First-principles data

Crystal  Space group  Theory  Remark  Result
La6Zn4O13 (lanthanum zinc oxide)  Ima2, No. 46  r2SCAN+U  -  computed E_g^dir 0.87 eV
Ga2Al7As9 (gallium aluminum arsenide)  P31m, No. 157  DFT-HSE06  -  computed E_g^dir 2.30 eV; computed electronic band gap E_g with SOC included 1.95 eV
Sr2PtO3 (strontium platinum oxide)  Imm2, No. 44  DFT-HSE06  -  computed E_g^dir 1.95 eV; computed electronic band gap E_g with SOC included 1.74 eV
NaGa2Hf2N5  P63mc  DFT-HSE06  -  computed E_g^dir 2.92 eV
Cs2CaCl4 (cesium calcium chloride)  Pnma, No. 62  DFT-HSE06  -  computed E_g^dir 6.07 eV
Mg6Hf9N16 (magnesium hafnium nitride)  C2/m, No. 12  DFT-HSE06  -  computed E_g^dir 2.25 eV; calculated density 9.10 g/cm^3; ΔE vs. competing phases 7 meV per atom
Ag3SbSe2S2  C2, No. 5  DFT-HSE06  -  computed E_g^dir 1.08 eV; computed electronic band gap E_g with SOC included 1.07 eV
CaNdAlO4 (calcium neodymium aluminum oxide)  Cmmm, No. 65  DFT-HSE06  4f levels left out  computed E_g^dir 4.71 eV
KOsF6 (potassium osmium fluoride)  R-3, No. 148  DFT-HSE06  -  computed E_g^dir 3.80 eV; computed electronic band gap E_g with SOC included 3.35 eV
Al2Be7C2N4  R-3c, No. 167  DFT-HSE06  -  computed E_g^dir 4.99 eV
TiAlBiSrO6  R3, No. 146  DFT-HSE06  -  computed E_g^dir 3.93 eV; computed electronic band gap E_g with SOC included 3.45 eV
CaHfW2N6 (calcium hafnium tungsten nitride)  C2/c, No. 15  DFT-HSE06  -  computed E_g^dir 3.20 eV; computed electronic band gap E_g with SOC included 2.85 eV; calculated density 7.83 g/cm^3; ΔE vs. competing phases 19 meV per atom